First-principles data

We ran r²SCAN on LiCa2Zn2P3 (space group P63/mmc) and found that its electron effective mass is 0.24 mₑ.